Crystal, System, Functional, Remark, Largest cumulative energy rise from any state to a later one on the reaction and desorption pathway [eV]
amorphous SiO2 with 4.1 F per nm², "ligand transfer F* + Ga(NMe2)3 → NMe2* + GaF(NMe2)2, which hands NMe2 to a top Si atom (originally bonded to 3 O and 1 F), 1.45 nm² cell", HSE06-D3(BJ)//r²SCAN+rVV10, "r2SCAN+rVV10 missed its lab check on barriers; a lower path may exist; one patch of a glass that a learned potential made; other bonds change too; the saddle may be that of another motion; the surface is metastable, as it has a lower form", 1.15